First-principles data

Compound; System; Functional; Remark; Areal density of contacts from the film's O to the electrode's Pt [per nm²]; Shortest length of contacts from the film's O to the electrode's Pt [Å]; Mean length of contacts from the film's O to the electrode's Pt [Å]; Areal density of contacts from the film's Hf to the electrode's Pt [per nm²]; Shortest length of contacts from the film's Hf to the electrode's Pt [Å]; Mean length of contacts from the film's Hf to the electrode's Pt [Å]
slab of Pca2_1 Hf0.5Zr0.5O2(111) in contact on both sides with the (111) surface of short-circuited platinum electrodes; 6 cation planes thick, ordered alloy, fcc Pt strained to fit the film, abrupt single-domain model, polarization counted from cubic fluorite, with 1 O added for each outermost cation at its top interface, polarized toward the top interface, at the interface that the polarization points toward; r2SCAN+rVV10; "not checked against measurements; an electrode reconstructed"; 24.3; 2.02; 2.08; 4.4; 3.31; 3.39